Crystal & Case & Method & Remark & Lowest barrier for a single H hop between metal atoms, charge state +1 [eV] & Minimum barrier for a single hop converting M–H to hydroxyl, q = +1 [eV] \\
\hline
hydrogen–vacancy complex (one H in V_O) in low-density amorphous InGaZnO$_{4}$ with ρ = 5.53 g/cm³ & site mean & r²SCAN & a learned potential made the glass; not checked against measurements & 1.39 & 1.08 \\